First-principles data

formula  symmetry  case  method  remark  result  lab value
Ba2IrO4  P2/m  -  DFT (r2SCAN)  -  mass density 6.529 g/cm3; avg. NN distance r<sub>NN</sub> 2.197 Å; a-axis length 6.226 Å; unit-cell edge length b 3.410 Å; unit cell dimension c 6.360 Å; conventional unit-cell parameter β 90.68 °  -
ZrRuCo<sub>4</sub>  F-43m  +2% biaxial strain in the (001) plane  DFT-PBEsol  -  mass density 9.328 g/cm3; avg. NN distance r<sub>NN</sub> 2.482 Å; d<sub>min</sub>(Co–first shell) 2.354 Å; maximum first-shell bond length around cobalt 2.415 Å; strain along the (001) plane normal -1.926 %  -
In<sub>2</sub>Tl<sub>2</sub>Al<sub>3</sub>As<sub>7</sub>  R3m  -  DFT (r2SCAN)  -  mass density 5.555 g/cm3; avg. NN distance r<sub>NN</sub> 2.549 Å; a-axis length 4.210 Å; unit cell dimension c 72.67 Å; mean As-site bond distance (CN = 4) 2.586 Å  -
CrPtPdNi  P2/m  -  DFT (r2SCAN)  not the ground state  mass density 12.29 g/cm3; avg. NN distance r<sub>NN</sub> 2.652 Å; a-axis length 4.512 Å; unit-cell edge length b 2.790 Å; unit cell dimension c 4.678 Å; conventional unit-cell parameter β 108.9 °  -
Sr<sub>3</sub>Ag<sub>4</sub>Si<sub>2</sub>  C2/m  -  DFT (r2SCAN)  -  mass density 5.365 g/cm3; avg. NN distance r<sub>NN</sub> 2.769 Å; a-axis length 11.69 Å; unit-cell edge length b 4.528 Å; unit cell dimension c 8.955 Å; conventional unit-cell parameter β 101.3 °  -
AuLi<sub>2</sub>  Immm  -  DFT-PBEsol  -  mass density 7.880 g/cm3; avg. NN distance r<sub>NN</sub> 2.652 Å; a-axis length 2.767 Å; unit-cell edge length b 3.942 Å; unit cell dimension c 8.147 Å; mean Li-site bond distance (CN = 12) 2.762 Å  -
ordered Ba<sub>0.5</sub>Ca<sub>1.5</sub>Au<sub>3</sub>Cu  R3m  -  DFT (r2SCAN)  -  mass density 10.27 g/cm3; avg. NN distance r<sub>NN</sub> 2.834 Å; a-axis length 5.839 Å; unit cell dimension c 25.74 Å; mean Au-site bond distance (CN = 12) 3.068 Å  -
fcc elemental silver  -  +0.75% biaxial strain in the (110) plane  DFT (r2SCAN)  -  mass density 10.28 g/cm3; avg. NN distance r<sub>NN</sub> 2.881 Å; d<sub>min</sub>(Ag–first shell) 2.881 Å; maximum first-shell bond length around silver 2.924 Å; strain along the (110) plane normal -0.751 %  unstrained Ag (cubic close-packed, Fm-3m): density = 10.5 g/cm³
Sc<sub>2</sub>NbAs<sub>3</sub>  I4/mmm  -  DFT (r2SCAN)  -  mass density 5.779 g/cm3; avg. NN distance r<sub>NN</sub> 2.678 Å; a-axis length 3.803 Å; unit cell dimension c 16.20 Å; mean Nb-site bond distance (CN = 6) 2.682 Å  -
Co2GeSi  Pmma  -  DFT-PBEsol  -  mass density 7.731 g/cm3; avg. NN distance r<sub>NN</sub> 2.356 Å; a-axis length 4.406 Å; unit-cell edge length b 4.405 Å; unit cell dimension c 4.839 Å; mean Co-site bond distance (CN = 6) 2.378 Å  -
As<sub>6</sub>WO<sub>12</sub>  R-3  -  hybrid DFT (HSE06)  -  mass density 4.294 g/cm3; avg. NN distance r<sub>NN</sub> 1.801 Å; a-axis length 10.86 Å; unit cell dimension c 9.383 Å; mean As-site bond distance (CN = 7) 2.629 Å  -
tetragonal MgSnBi2  No. 123  -  DFT (r2SCAN)  -  mass density 8.239 g/cm3; avg. NN distance r<sub>NN</sub> 3.234 Å; a-axis length 4.098 Å; unit cell dimension c 6.734 Å; mean Mg-site bond distance (CN = 10) 3.309 Å  -
ZrHf<sub>2</sub>SiC<sub>4</sub>  R3m  -  DFT (r2SCAN)  -  mass density 9.386 g/cm3; avg. NN distance r<sub>NN</sub> 2.243 Å; a-axis length 3.219 Å; unit cell dimension c 31.01 Å; mean Hf-site bond distance (CN = 6) 2.297 Å  -
TlMnF<sub>6</sub>  R-3  -  DFT-PBEsol  -  mass density 5.159 g/cm3; avg. NN distance r<sub>NN</sub> 1.888 Å; a-axis length 5.385 Å; unit cell dimension c 14.35 Å; mean Mn-site bond distance (CN = 6) 1.825 Å  -
C<sub>10</sub>H<sub>10</sub>CuN<sub>2</sub>S<sub>8</sub>  P-1  -  r2SCAN+D3(BJ)  -  mass density 2.000 g/cm3; avg. NN distance r<sub>NN</sub> 1.353 Å; a-axis length 7.202 Å; unit-cell edge length b 7.766 Å; unit cell dimension c 15.00 Å; mean Cu-site bond distance (CN = 4) 2.223 Å  -
Ga<sub>3</sub>AlNSb<sub>3</sub>  R3m  -  DFT (r2SCAN)  -  mass density 5.167 g/cm3; avg. NN distance r<sub>NN</sub> 2.403 Å; a-axis length 4.118 Å; unit cell dimension c 40.40 Å; mean Sb-site bond distance (CN = 4) 2.611 Å  -
TiNi3Si2  C2/m  -  DFT (r2SCAN)  -  mass density 6.299 g/cm3; avg. NN distance r<sub>NN</sub> 2.283 Å; a-axis length 14.89 Å; unit-cell edge length b 3.591 Å; unit cell dimension c 8.765 Å; conventional unit-cell parameter β 109.0 °  -
dicobalt carbide (Co<sub>2</sub>C)  Pbcn  -  DFT (r2SCAN)  -  mass density 8.119 g/cm3; avg. NN distance r<sub>NN</sub> 1.868 Å; a-axis length 4.301 Å; unit-cell edge length b 5.208 Å; unit cell dimension c 4.744 Å; mean C-site bond distance (CN = 6) 1.885 Å  density = 7.76 g/cm³
Ca2ZrTaO6  Fm-3m  -  DFT (r2SCAN)  -  mass density 5.597 g/cm3; avg. NN distance r<sub>NN</sub> 2.168 Å; a-axis length 8.103 Å; mean Ca-site bond distance (CN = 12) 2.865 Å  -
Ag<sub>2</sub>SiTe<sub>3</sub>  Cm  -  DFT-PBEsol  -  mass density 5.851 g/cm3; avg. NN distance r<sub>NN</sub> 2.594 Å; a-axis length 7.826 Å; unit-cell edge length b 12.92 Å; unit cell dimension c 7.531 Å; conventional unit-cell parameter β 110.9 °  -
VSn  P213  -  DFT (r2SCAN)  -  mass density 7.971 g/cm3; avg. NN distance r<sub>NN</sub> 2.649 Å; a-axis length 5.209 Å; mean Sn-site bond distance (CN = 13) 2.991 Å  -
YInOTe<sub>2</sub>  P4/nmm  -  DFT (r2SCAN)  -  mass density 5.941 g/cm3; avg. NN distance r<sub>NN</sub> 2.614 Å; a-axis length 3.964 Å; unit cell dimension c 16.89 Å; first-shell ⟨d⟩ at the Te site 3.111 Å  -
RhCuAl<sub>3</sub>  I4mm  -  DFT (r2SCAN)  -  mass density 5.998 g/cm3; avg. NN distance r<sub>NN</sub> 2.570 Å; a-axis length 3.146 Å; unit cell dimension c 13.84 Å; mean Rh-site bond distance (CN = 14) 2.787 Å  -
In2HfCl6  P-3m1  -  r2SCAN+rVV10  -  mass density 4.285 g/cm3; avg. NN distance r<sub>NN</sub> 2.622 Å; a-axis length 6.975 Å; unit cell dimension c 5.711 Å; mean Hf-site bond distance (CN = 6) 2.440 Å  -